NiTiW3O12 in R-3 was studied in DFT-HSE06, where its volume per atom equals 17.7 Å³ per atom.
Within DFT-r2SCAN, orthorhombic Na$_4$B$_3$C$_{21}$ in Amm2 is found to have a volume per atom of 10.7 Å³ per atom.
Within DFT-r2SCAN, tetragonal Pd$_2$AuAl in P4/mmm is found to have a volume per atom of 15.1 Å³ per atom.
triclinic Mg$_{11}$Cd$_6$InSe$_6$S$_{12}$ in P1 was studied in DFT-r2SCAN, where its volume per atom equals 24.9 Å³ per atom.
Within DFT-r2SCAN, rhombohedral Ni$_4$Al$_3$Si in R$\bar{3}$m is found to have a volume per atom of 11.5 Å³ per atom.
Within DFT-r2SCAN, tetragonal Ta$_{13}$InS$_2$ in P4/mmm is found to have a volume per atom of 18.6 Å³ per atom.
cubic Ti$_3$VC$_3$N in I4$_1$32 was studied in DFT-PBEsol, where its volume per atom equals 9.4 Å³ per atom.
trigonal AlZrNbO$_6$ in P321 was studied in DFT-r2SCAN, where its volume per atom equals 10.8 Å³ per atom.
Within DFT-r2SCAN, Ba2Sb2O7 in Imma is found to have a volume per atom of 14.8 Å³ per atom.
Within DFT-r2SCAN, orthorhombic Ca$_3$Ga in Cmcm is found to have a volume per atom of 33.7 Å³ per atom.
Within r²SCAN+U, cubic TiV$_2$O$_7$ in Pa$\bar{3}$ is found to have a volume per atom of 15.8 Å³ per atom.
Within DFT-r2SCAN, monoclinic Ru$_2$PdPt in P2/m is found to have a volume per atom of 14.3 Å³ per atom.